1. K2ThW3O12 in R-3m: HSE06 computed energy gap 3.70 eV
2. Sc8Ni2Ag in C2/m: r²SCAN computed energy gap 0.00 eV
3. Ta6W5Al in Immm: r²SCAN computed energy gap 0.00 eV
4. C7H3OClF2 in P-1: r2SCAN+rVV10 computed energy gap 2.99 eV
5. GdBN2 in R-3c: HSE06 computed energy gap 3.41 eV
6. DyAg(C2O4)(SO4)·H2O in C2/m: r2SCAN+rVV10 (remark: 4f levels left out) computed energy gap 3.24 eV
7. NaFeP2O8 in P-1: HSE06 computed energy gap 3.99 eV
8. LaO(OH) in P21/m: r²SCAN computed energy gap 4.40 eV
9. Nb2GeSiSb2 in P-4m2: r²SCAN computed energy gap 0.00 eV
10. Ba6Sb2PSe in P21/c: HSE06 computed energy gap 0.00 eV
11. K3Mg2SnCl9 in P-3m1: HSE06 computed energy gap 4.19 eV
12. Fr2CoSe2 in Ibam: HSE06 computed energy gap 2.79 eV
13. CaVB4 in P6/mmm: r²SCAN computed energy gap 0.00 eV
14. LiHgN in F-43m: HSE06 computed energy gap 0.00 eV
15. Pd12AuIn3 in P4/mmm: r²SCAN computed energy gap 0.00 eV
16. LaCuSnS3 in Pnma: HSE06 computed energy gap 1.71 eV